Calculated properties

According to DFT (r2SCAN), Cs$_{2}$CuHgF$_{6}$ (space group I4/mmm) has a m$_{e}$* in the ab plane of 2.3 m_e and an electron effective mass m$_{e}$* along the c direction of 3.9 m_e.
According to r2SCAN+rVV10, LiBeGaCl$_{4}$ (space group P2$_{1}$/m) has a conduction-band effective mass at 9° from the normal to the (001) plane of 0.77 m_e, an electron mass parallel to the b-axis of 1.0 m_e and an electron effective mass at 9° from the a axis of 2.6 m_e.
According to DFT (r2SCAN), Ca$_{2}$SiO$_{4}$ (space group P2$_{1}$/m) has a conduction-band effective mass at 7° from [101] of 0.44 m_e and an electron effective mass perpendicular to that direction of 0.51 m_e.
According to r2SCAN+U, La$_{3}$CrTi$_{3}$O$_{12}$ (space group P1) has a conduction-band effective mass at 13° from [110] of 0.77 m_e and a conduction-band effective mass at 13° from [1$\bar{1}$0] of 0.79 m_e.
At the DFT (r2SCAN) level, Na3Sc3HfO8 (space group R-3m) shows a m$_{e}$* in the ab plane of 1.0 m_e and an electron effective mass m$_{e}$* along the c direction of 2.1 m_e.
According to DFT (r2SCAN), CaLaAgS$_{3}$ (space group Cmcm) has an electron effective mass along a of 0.65 m_e, an electron effective mass m$_{e}$* along the c direction of 1.7 m_e and an electron mass parallel to the b-axis of 2.4 m_e.
At the r2SCAN+rVV10 level, SmOBr (space group P4/nmm) shows a m$_{e}$* in the ab plane of 0.66 m_e and an electron effective mass m$_{e}$* along the c direction of 0.98 m_e.
At the DFT (r2SCAN) level, Ag$_{5}$ScF$_{8}$ (space group C2) shows an electron mass parallel to the b-axis of 0.48 m_e, a conduction-band effective mass at 3° from the normal to the (001) plane of 0.53 m_e and an electron effective mass at 3° from the a axis of 0.63 m_e.